Computed values

DFT-HSE06 predicts that Mn2KNS [I4mm] has a theoretical band gap of 1.7 eV. the RPA on formation and cohesion (on PBEsol's orbitals) gives Sr2CeO4 (distrontium cerium oxide) [Pbam] a formation energy by the RPA of -3.28 eV per atom.